r2SCAN predicts that AgSbF4 (space group P4/mmm) has an onset of strong absorption (10 per μm) of 4.377 eV, a reflectance at 589 nm of 9.977 %, a refractive index at 589 nm of 1.923, an extinction coefficient at 589 nm of 0.000, a refractive index at 193 nm of 1.395 and an extinction coefficient at 193 nm of 1.050. rev-vdW-DF2 gives germanium tetrafluoride (space group I-43m) (under an applied pressure of 1 GPa) an onset of strong absorption (10 per μm) of 5.649 eV, a reflectance at 589 nm of 3.740 %, a refractive index at 589 nm of 1.480, an extinction coefficient at 589 nm of 0.000, a refractive index at 193 nm of 1.693 and an extinction coefficient at 193 nm of 0.306. r2SCAN+D3(BJ) predicts that SeO2 (space group Pmc21) (-1.5% biaxial strain in the (100) plane) has an onset of strong absorption (10 per μm) of 4.445 eV, a reflectance at 589 nm of 14.01 %, a refractive index at 589 nm of 2.197, an extinction coefficient at 589 nm of 0.000, a refractive index at 193 nm of 2.301 and an extinction coefficient at 193 nm of 1.390. In experiments on unstrained SeO2 (P42/mbc), the refractive index is 1.76 (at 589 nm). DD-PBE0 predicts that GaBr2 (space group C2/m) has an onset of strong absorption (10 per μm) of 4.442 eV, a reflectance at 589 nm of 11.04 %, a refractive index at 589 nm of 1.995, an extinction coefficient at 589 nm of 0.000, a refractive index at 193 nm of 2.405 and an extinction coefficient at 193 nm of 0.660. r2SCAN gives AgInS2 (space group Pna21) an onset of strong absorption (10 per μm) of 2.708 eV, a reflectance at 589 nm of 21.36 %, a refractive index at 589 nm of 2.692, an extinction coefficient at 589 nm of 0.247, a refractive index at 193 nm of 2.324 and an extinction coefficient at 193 nm of 1.554. Experiment gives AgInS2 (chalcopyrite, I-42d) a refractive index of 2.5. PBEsol predicts that double perovskite Ba2YSbO6 has an onset of strong absorption (10 per μm) of 5.026 eV, a reflectance at 589 nm of 13.50 %, a refractive index at 589 nm of 2.162, an extinction coefficient at 589 nm of 0.000, a refractive index at 193 nm of 2.521 and an extinction coefficient at 193 nm of 1.161. mBJ gives MgPb3Se2Te2 (space group Cmm2) an onset of strong absorption (10 per μm) of 1.874 eV, a reflectance at 589 nm of 45.66 %, a refractive index at 589 nm of 4.961, an extinction coefficient at 589 nm of 0.994 and an extinction coefficient at 193 nm of 1.554. r2SCAN gives Pb2SnZnSe4 (space group Pm) (on the lattice of Pb2SnZnS4) an onset of strong absorption (10 per μm) of 2.046 eV, a reflectance at 589 nm of 36.54 %, a refractive index at 589 nm of 3.981, an extinction coefficient at 589 nm of 0.530, a refractive index at 193 nm of 1.405 and an extinction coefficient at 193 nm of 1.999. MS1 gives Ra2LaOsO6 (space group Fm-3m) an onset of strong absorption (10 per μm) of 3.085 eV, a reflectance at 589 nm of 17.93 %, a refractive index at 589 nm of 2.469, an extinction coefficient at 589 nm of 0.004, a refractive index at 193 nm of 2.889 and an extinction coefficient at 193 nm of 1.005. MGGAC gives Li3CeSb2 (space group P-3m1) (+3.6% shear strain between [11-20] and [1-100]) an onset of strong absorption (10 per μm) of 1.526 eV, a reflectance at 589 nm of 37.84 %, a refractive index at 589 nm of 3.724, an extinction coefficient at 589 nm of 1.285, a refractive index at 193 nm of 1.896 and an extinction coefficient at 193 nm of 2.341. PBEsol gives Pb4GeS5 (space group I4) an onset of strong absorption (10 per μm) of 1.296 eV, a reflectance at 589 nm of 49.61 %, a refractive index at 589 nm of 5.122, an extinction coefficient at 589 nm of 1.784, a refractive index at 193 nm of 1.015 and an extinction coefficient at 193 nm of 1.746. r2SCAN predicts that TlYbF3 (space group Pm-3m) has an onset of strong absorption (10 per μm) of 5.040 eV, a reflectance at 589 nm of 7.794 %, a refractive index at 589 nm of 1.775, an extinction coefficient at 589 nm of 0.000, a refractive index at 193 nm of 2.166 and an extinction coefficient at 193 nm of 0.854. MS2 gives hafnia (space group Pa-3) (using the PtO2 cell parameters) an onset of strong absorption (10 per μm) of 5.414 eV, a reflectance at 589 nm of 15.59 %, a refractive index at 589 nm of 2.305, an extinction coefficient at 589 nm of 0.000, a refractive index at 193 nm of 3.097 and an extinction coefficient at 193 nm of 1.368. When unstrained HfO2 (phase not stated) is measured, the refractive index is 1.95 (infrared). sX-LDA gives SbGaO3 (space group Pnma) an onset of strong absorption (10 per μm) of 3.643 eV, a reflectance at 589 nm of 18.36 %, a refractive index at 589 nm of 2.500, an extinction coefficient at 589 nm of 0.000, a refractive index at 193 nm of 2.827 and an extinction coefficient at 193 nm of 1.503. r2SCAN+D3(BJ) gives ordered TiCl1.5Br1.5 (space group Amm2) an onset of strong absorption (10 per μm) of 1.141 eV, a reflectance at 589 nm of 11.92 %, a refractive index at 589 nm of 2.030, an extinction coefficient at 589 nm of 0.196, a refractive index at 193 nm of 1.599 and an extinction coefficient at 193 nm of 1.060. B3LYP predicts that β-gallium selenide (+0.5% [0001] uniaxial strain) has an onset of strong absorption (10 per μm) of 3.831 eV, a reflectance at 589 nm of 22.01 %, a refractive index at 589 nm of 2.768, an extinction coefficient at 589 nm of 0.001, a refractive index at 193 nm of 2.007 and an extinction coefficient at 193 nm of 2.111. Experimentally, unstrained GaSe (phase not stated) has a refractive index of 2.6 (mid-infrared).